LDA run on rutile TiO2, (100) film strained 50% of the way to the lattice of RhO2, space group Pnnm (remark: not checked against measurements) finished: strain energy relative to the unstrained cell = 21.9 meV per formula unit, in-plane stress (σ_xx + σ_yy)/2 (tensile positive) = 4.1 GPa, ε_in-plane imposed through the basal lattice constant (tensile strain positive) = -1.35 %, in-plane film strain due to the mismatch in c (positive if tensile) = 2.43 %
rev-vdW-DF2 run on MoCl2 adsorbed on Mo(110) precovered with 7.1 N per nm², 1.12 nm² cell (remark: the layer rearranges into a higher form than its reference, and a lower one may exist) finished: net adsorbate charge (Bader partitioning of the electron density) = 0.16 e, work function shift upon adsorption = 0.27 eV, ω_max of the adsorbate (harmonic) = 387 1/cm
RPBE run on Au2 cluster on Ag(111), unreacted with the surface (remark: the same calculation in r2SCAN+rVV10 missed its lab check) finished: energy of the heaped or upright form less the flat-lying form = 0.72 eV
r2SCAN+rVV10 run on BuNH2 adsorbed on Ru(0001), with a full layer of H in fcc hollows, coverage 0.99 per nm², intact finished: substrate deformation energy E_def,sub = 0.25 eV, adsorbate distortion energy = 0.08 eV, E_int between the deformed adsorbate and surface = -1.10 eV, nonlocal correlation contribution to the adsorption energy (dispersion) = -0.50 eV
r2SCAN on HSE06 geometries run on IGZO (InGaZnO4) [P2/m], nearest-neighbor F_{i}–Mg_{Zn} pair, Ga and Zn ordered in rows, charge 0, spin 1/2, about C1 symmetry, nucleus: Mg with 1 F at 1.88 Å and 5 O at 1.96 to 2.18 Å, part of the defect, 2.18 Å from the atom with the most spin (remark: a lower, rearranged state exists; the isotropic part lacks core polarization) finished: A_iso(²⁵Mg) = 0.93 MHz, b(²⁵Mg) = (A∥ − a)/2 = -0.35 MHz
HSE06 run on amorphous indium gallium oxide (3:1 In:Ga) with one O replaced by N, mean over 3 sites with 1 In + 2 Ga around the replaced O (remark: a learned potential made the glass; not checked against measurements, and a related check on crystals missed; the RPA puts such levels lower in energy) finished: transition level ε(+/-) measured down from the CBM = 0.37 eV
scalar-relativistic CCSD(T) run on two-atom system of uncharged Ni and Re in free space, lowest electronic state found, relative to the separate atoms (remark: not checked against measurements; lacks spin-orbit coupling, which matters here) finished: two-body interaction energy at 1.1 Å separation = 84.76 eV, two-body interaction energy at 1.2 Å separation = 51.12 eV, two-body interaction energy at 1.3 Å separation = 30.89 eV, two-body interaction energy at 1.4 Å separation = 18.64 eV, two-body interaction energy at 1.5 Å separation = 10.89 eV, two-body interaction energy at 1.6 Å separation = 6.072 eV
r2SCAN+rVV10 run on an adatom of H on free-standing monolayer GaS (remark: the same atoms are lower as another defect; one charge is never the lowest in HSE06 (negative U); such values missed their lab check) finished: transition level ε(+/0) measured from the VBM = 1.78 eV, transition level ε(+/0) measured down from the CBM = 1.03 eV, vacuum-aligned ε(+1/0) = -4.71 eV, transition level ε(0/-) measured from the VBM = 1.82 eV, transition level ε(0/-) measured down from the CBM = 0.99 eV, vacuum-aligned ε(0/-1) = -4.67 eV
r2SCAN+rVV10 with HSE06 band edges run on ordered In0.75Al0.25As [P-43m], Cr_{In} center, an ordered alloy, in the growth that favours it most, with chemical potentials relative to the elements of -0.08 eV for Cr and 0 eV for In (remark: not checked against measurements) finished: E_form at the VBM (q = +1) = 1.09 eV, E_form at the VBM (q = 0) = 1.38 eV, E_form at the VBM (q = -1) = 2.16 eV, E_form at the VBM (q = -2) = 3.80 eV, defect formation energy at mid-gap = 1.38 eV
r2SCAN run on amorphous In-Ga-Zn oxide (In:Ga:Zn = 4:1:1), O atom (bonded to 2 In, 1 Ga and 1 Zn; 2.78 Å from the defect) at an O vacancy holding one H (charge +1; as H on metal; the missing O was bonded to 2 In, 1 Ga and 1 Zn; nearest metals In at 2.1 Å, Ga at 2.1 Å, In at 2.2 Å, Zn at 2.4 Å and Zn at 3.4 Å) (remark: such values missed their lab check; a learned potential made the glass; the sign means little, as η is near 1) finished: NQCC C_Q for ¹⁷O = -2.42 MHz, asymmetry parameter η of the electric field gradient tensor = 0.92
r2SCAN+rVV10//rev-vdW-DF2 run on HiPr-amd adsorbed on Co(0001), HiPr-amd: N,N'-diisopropylacetamidine (remark: the same calculation in rev-vdW-DF2 missed its lab check on binding energies) finished: Gibbs free energy change on adsorption (harmonic) at 200 °C and 10 Pa = 0.02 eV, Gibbs free energy change on adsorption (harmonic) at 300 °C and 10 Pa = 0.36 eV, Gibbs free energy change on adsorption (harmonic) at 400 °C and 10 Pa = 0.69 eV
rev-vdW-DF2//r2SCAN+rVV10 run on amorphous HfO2 surface with an OH density of 6.7 nm⁻², reaction O-H* + Ru(cymene)(chd) → O-Ru(chd)(cymene·H)* (Ru(cymene)(chd) = (1,3-cyclohexadiene)(p-cymene)ruthenium), 1.19 nm² cell (remark: not checked against measurements; one patch of a glass that a learned potential made) finished: adsorbed-product state energy with respect to the isolated reactants = -0.08 eV
transition-state theory on r2SCAN+rVV10 run on amorphous Ta2O5 with 4.7 OH per nm², tricarbonyl(trimethylenemethane)ruthenium adsorbed on a full inhibitor layer of trimethoxy(propyl)silane (bound by Si(nPr)(OMe)3 + H* → SiC5H13O2* + CH4O; 1.6 per nm²), less one molecule per cell,, 1.27 nm² cell (remark: not checked against measurements; one patch of a glass that a learned potential made; the slab has a lower form; with estimated vibrations) finished: Arrhenius activation energy E_a,des for desorption of the intact molecule, T = 250 °C = 0.60 eV, base-10 logarithm of the Arrhenius A factor for non-dissociative desorption in s⁻¹ at 250 °C = 17.6, log10 k_des (k_des in s⁻¹) for desorption of the intact molecule at 150 °C = 10.4, log10 k_des (k_des in s⁻¹) for desorption of the intact molecule at 250 °C = 11.8, log10 k_des (k_des in s⁻¹) for desorption of the intact molecule at 350 °C = 12.7
r2SCAN run on amorphous indium gallium zinc oxide with an atomic ratio of In:Ga:Zn = 2:1:1, In atom (neighbours O at 2.08, 2.10, 2.12 and 2.14 Å; nearest metal Ga at 2.99 Å; 1.84 Å from the defect) at an O vacancy holding one H (charge 0; as H on metal; the missing O was bonded to 3 In and 1 Zn; nearest metals Ga at 1.7 Å, In at 1.8 Å, In at 2.3 Å, Zn at 2.9 Å and In at 3.6 Å) (remark: a learned potential made the glass; this form is never the stable one in HSE06) finished: s-projected atomic spin population (PAW sphere) = 0.018 electrons, p-orbital spin population in the atom's PAW sphere = 0.018 electrons, on-site d spin population (PAW sphere) = 0.010 electrons
PBEsol ΔSCF on HSE06 geometries run on HfO2/SiO2 gate stack on Si0.75Ge0.25(001) biaxially strained to Si, Si atom (bonded to 2 O at 1.62 to 1.63 Å, 1 Si at 2.33 Å and 1 Ge at 2.33 Å; 0.6 Å into the Si0.75Ge0.25 from the Si0.75Ge0.25/SiO2 interface at the channel's upper face) in a stack (remark: atoms' shifts narrowly missed their lab check; one small model of the interface; the alloy is an ordered stand-in; the frozen core made Si's shifts 12% too large in test molecules) finished: silicon 2p binding energy minus its average over the interior of the Si0.75Ge0.25 = 1.36 eV, Si 2p core-level shift in the initial-state approximation, referenced to the mean line inside the Si0.75Ge0.25 = 0.66 eV, Si 2p binding-energy shift due to final-state effects (reference: average line inside the Si0.75Ge0.25) = 0.70 eV
ωB97X-D3(BJ) run on gaseous SiBr(OMe)⁺, doublet, cation of: bromo(methoxo)silicon finished: vibrational zero-point energy = 1.198 eV, lowest harmonic frequency = 55 1/cm, max. harmonic vib. freq. = 3221 1/cm
r2SCAN run on O solutes at the symmetric Σ11 (113)[1-10] tilt boundary in fcc Cu, interstitial, 3.14 solute atoms per nm² finished: minimum O-Cu distance = 2.03 Å, Bader charge on the oxygen solute = -1.15 e, additional expansion perpendicular to the boundary plane vs. the clean boundary = 0.14 Å
scalar-relativistic r2SCAN run on two-atom system of uncharged Ca and Kr in free space, lowest electronic state found finished: HOMO energy at 2 Å = -3.14 eV, HOMO energy at 2.2 Å = -3.17 eV, HOMO energy at 2.4 Å = -3.21 eV, HOMO energy at 2.6 Å = -3.26 eV, HOMO energy at 2.8 Å = -3.33 eV, HOMO energy at 3 Å = -3.41 eV
PBEsol (partly with r2SCAN force constants) + T-matrix and Boltzmann transport run on diamond-cubic germanium [Fd-3m], S_{Ge} center, neutral, 1e20 defects/cm³ (remark: the same calculation in r2SCAN missed its lab check; rough, as its electronic state depends on the k-points; the host's gap nearly or wholly closes in this functional; the force constants are rough) finished: mode-averaged phonon-defect scattering rate at ν = 0.5 THz = 0.16 ns⁻¹, mode-averaged phonon-defect scattering rate at ν = 1 THz = 3.4 ns⁻¹, mode-averaged phonon-defect scattering rate at ν = 1.5 THz = 35 ns⁻¹, mode-averaged phonon-defect scattering rate at ν = 2 THz = 55 ns⁻¹, mode-averaged phonon-defect scattering rate at ν = 3 THz = 30 ns⁻¹, mode-averaged phonon-defect scattering rate at ν = 4 THz = 27 ns⁻¹
r2SCAN run on c-silicon, nearest-neighbor Ni_{i}–S_{Si} pair, net spin 1 μB at charge +1 and 0 μB at charge 0, in a metastable form at charge +1 (remark: it has rearranged away from the named sites; such energies were too low in their lab check) finished: vertical luminescence energy for conduction-band electron capture, initial defect charge +1 = 0.36 eV, Franck-Condon photoionization energy for electron release from charge 0 = 0.70 eV, E_em^vert (h⁺ capture, initial q = 0) = 0.08 eV, vertical absorption energy for exciting a valence band electron to the defect at charge +1 = 0.41 eV
harmonic transition-state theory on optB88-vdW//rev-vdW-DF2 run on I atom transfer from adsorbed MoI4 to the Si-terminated (112) surface of tetragonal MoSi2, leaving MoI3* (remark: the same calculation in rev-vdW-DF2 missed its lab check on barriers; it probably has a faster way to split; no saddle, as the path falls straight to the products; further bonds break past the saddle) finished: log10 k_fwd (s⁻¹) at 200 °C = 12.1, log10 k_fwd (s⁻¹) at 300 °C = 12.1, log10 k_fwd (s⁻¹) at 400 °C = 12.1, log10 of the site-normalized backward rate constant in s⁻¹ at unit coverages, 300 °C = -3.5, log10 of the reaction probability per gas-surface collision at 300 °C = 0.0
r2SCAN + Boltzmann transport run on bcc Mo(111) with a thin TiN capping layer made by melt-quenching, layer of 44 atoms per nm², mean of 2 samples, 155 Å² surface cell (remark: this method missed its lab check; a learned potential made the layer; so thin a layer can crystallize, which makes the result depend on the cell; a lower electronic state was found but not used) finished: surface diffuseness 1 − p (0 = fully specular) = 0.779, (ρ_film − ρ_0)·t/2 for a thick film with two identical surfaces = 9.00 μΩ cm nm
HISS + transition-state theory with a kT/h prefactor run on near-interface Si dangling bond with three C back-bonds at nitrided SiO2 on polar-face 4H-SiC, 0.7 Å into the 4H-SiC from interface 1, the Si face, (0001), of 4H-SiC against nitrided SiO2, total charge 0, reaction: Si-H → bare Si + H on a nearby anion (remark: one path at one site in one model; the same calculation in HSE06 missed its lab check) finished: log10 of the forward rate constant (s⁻¹) from the ZPE-corrected barrier at 125 °C = -37.4, log10 of the forward rate constant (s⁻¹) from the ZPE-corrected barrier at 400 °C = -16.6, zero-point-corrected log10 of the reverse reaction rate in s⁻¹ at 125 °C = 10.5, zero-point-corrected log10 of the reverse reaction rate in s⁻¹ at 400 °C = 11.7
ωB97M-V/SMD//B3LYP-D4 run on the aqueous cleavage of the Si-H bond of Si(SiH3)(CH3)(OH)-H (a cluster model of silicon with carbon) by HF, 3 further explicit waters, etchant at 1 mol/L, associative path (remark: this method missed its lab check; the change with temperature is unreliable) finished: Gibbs free energy barrier at 80 °C (largest rise from the reactants or any preceding minimum) = 80.4 kJ/mol, log₁₀(k_TST/s⁻¹) per bond (80 °C, [etchant] = 1 M) = 1.0